{"formula": "intermetallic MoPtAl2", "sg": "No. 123", "xc": "PBEsol+DMFT", "highest long-lived on-site d-electron moment in the paramagnetic (PM) phase [Bohr magnetons]": 0.424, "instantaneous d-shell moment (maximum over sites) [Bohr magnetons]": 1.797, "mass enhancement factor": 1.338}